compound, symmetry, case, method, remark, defect formation energy [eV]
trigonal BaRhBiO6, P312, "neutral interstitial Bi (Bi_{i}), supercell size: 27 atoms, reference: pure elements", r²SCAN, -, -1.91
cubic ZrIr7, Fm-3m, "neutral H in an interstitial position (H_{i}), Ir-rich limit, 32-atom supercell", r²SCAN, -, 0.77
rhombohedral Zn2CrAl3O8, R-3m, "neutral Zn-on-Al antisite (ZnAl), supercell size: 28 atoms, reference: pure elements", DFT-LDA, doubtful: it includes the strain energy of another functional's geometry, 4.86
orthorhombic Hf3Co2Ni2Si5, Pmm2, "neutral H in an interstitial position (H_{i}), supercell size: 24 atoms, reference: pure elements", AM05, doubtful: it includes the strain energy of another functional's geometry, 0.05
PdZn3, C2/m, "neutral Pd vacancy, 32-atom cell, Pd-rich", WC, doubtful: it includes the strain energy of another functional's geometry, 2.47
cubic Zr2Co6B, Fm-3m, "neutral Zr-on-Co antisite (ZrCo), supercell size: 36 atoms, reference: pure elements", r²SCAN, -, 2.09
monoclinic ordered Mg0.875Zn0.125O, Cm, "neutral interstitial O (O_{i}), supercell size: 32 atoms, reference: pure elements", DFT-LDA, doubtful: it includes the strain energy of another functional's geometry, 1.10
monoclinic CsNaPtAs2, C2/c, "neutral Cs vacancy (VCs), supercell size: 30 atoms, reference: pure elements", r2SCAN+D3(BJ)-ATM, doubtful: it includes the strain energy of another functional's geometry, 2.03
monoclinic WTiSiGe3, C2, "neutral Ge vacancy (VGe) (next to 7 Ge, 2 Si, 2 Ti and 3 W), supercell size: 36 atoms, reference: pure elements", HSE, doubtful: it includes the strain energy of another functional's geometry, 0.87
hexagonal Sc4SnN2S, P-6m2, "neutral N-on-S antisite (NS), supercell size: 32 atoms, reference: pure elements", BEEF-vdW, doubtful: it includes the strain energy of another functional's geometry, 1.41
tetragonal ZrRu2Si2, I4/mmm, "neutral Si vacancy (VSi), supercell size: 25 atoms, reference: pure elements", GGA-PBEsol, -, 3.35
rhombohedral Ge4Si7C, R3, "neutral Si vacancy (VSi) (site 5 of 5), supercell size: 24 atoms, reference: pure elements", rev-vdW-DF2, doubtful: it includes the strain energy of another functional's geometry, 0.86
trigonal CoNiCu2, P3m1, "neutral Ni vacancy (VNi), supercell size: 36 atoms, reference: pure elements", r2SCAN+rVV10, doubtful: it includes the strain energy of another functional's geometry, 1.75
Ga3Al2BAs6, P3m1, "neutral F interstitial, 48-atom cell, from the pure elements", GGA-PBEsol, -, -3.08
hexagonal CuAl5, P-6m2, "neutral Al vacancy (VAl) (site 2 of 3), Cu-rich limit, 24-atom supercell", LAK, doubtful: it includes the strain energy of another functional's geometry, 0.55
Mo6PtAl, P-4m2, "neutral Mo-on-Al antisite, 32-atom cell, from the pure elements", GGA-PBEsol, -, 1.26
monoclinic Pd4Cu3In2, C2/m, "neutral Cu-on-In antisite (CuIn), supercell size: 36 atoms, reference: pure elements", HSE, doubtful: it includes the strain energy of another functional's geometry, 1.30
rhombohedral MgY3Sc3Se8, R-3m, "neutral Se vacancy (VSe) (6-fold site), supercell size: 30 atoms, reference: pure elements", HSE, doubtful: it includes the strain energy of another functional's geometry, 4.11
monoclinic Y4SiSbTe2, P2/m, "neutral interstitial Si (Si_{i}), supercell size: 32 atoms, reference: pure elements", r²SCAN, -, 2.26
orthorhombic ordered In0.5Ga0.5N, Amm2, "neutral Ga vacancy (VGa) (site 1 of 2), supercell size: 32 atoms, reference: pure elements", r2SCAN+rVV10, -, 7.25
SiSn, Pmm2, "neutral O interstitial, 24-atom cell, Si-rich", HSE, doubtful: it includes the strain energy of another functional's geometry, -3.52
orthorhombic ordered Ge1.5Si1.5C, Pmm2, "neutral Si vacancy (VSi) (site 2 of 3), supercell size: 32 atoms, reference: pure elements", MACE-MPA-0 (machine-learned potential), doubtful: it relaxed to a cell whose proportions differ from the given one's by over 8%, -0.08
Ta6W5Mo, Immm, "neutral Ta vacancy (next to 1 Mo and 7 W), 24-atom cell, from the pure elements", HSE, doubtful: it includes the strain energy of another functional's geometry, 5.53
monoclinic Y2Ni2Cu3, C2/m, "neutral Cu-on-Y antisite (CuY), supercell size: 28 atoms, reference: pure elements", HSE, doubtful: it includes the strain energy of another functional's geometry, 1.38
MgCuP, F-43m, "neutral P vacancy, 24-atom cell, from the pure elements", SCAN+rVV10, doubtful, 1.85
orthorhombic Ta5GaB2, Fmmm, "neutral Ga-on-Ta antisite (GaTa) (14-fold site), supercell size: 32 atoms, reference: pure elements", r²SCAN, -, 1.29
rhombohedral Y8CSe3S4, R-3m, "neutral C-on-S antisite (CS) (site 2 of 2), supercell size: 32 atoms, reference: pure elements", r2SCAN+SOC, doubtful: it includes the strain energy of another functional's geometry, 2.55
cubic Li2RhGa, F-43m, "neutral Rh vacancy (VRh), supercell size: 32 atoms, reference: pure elements", rSCAN, doubtful: it includes the strain energy of another functional's geometry, 1.29
trigonal ordered Ta0.5Nb0.5N, P321, "neutral N vacancy (VN) (next to 3 Nb and 2 Ta), supercell size: 36 atoms, reference: pure elements", r²SCAN, -, 3.56
Hf6TiC5N2, Cm, "neutral N vacancy (next to 3 Hf and 3 Ti), 42-atom cell, from the pure elements", r2SCAN+rVV10, doubtful: it includes the strain energy of another functional's geometry, 3.04
tetragonal Nb2CrMn, P4/mmm, "neutral Nb vacancy (VNb), supercell size: 32 atoms, reference: pure elements", GGA-PBEsol, -, 4.69
In4Ga3AlP8, Pm, "neutral In vacancy (site 1 of 4), 32-atom cell, from the pure elements", HSE, doubtful: it includes the strain energy of another functional's geometry, 4.66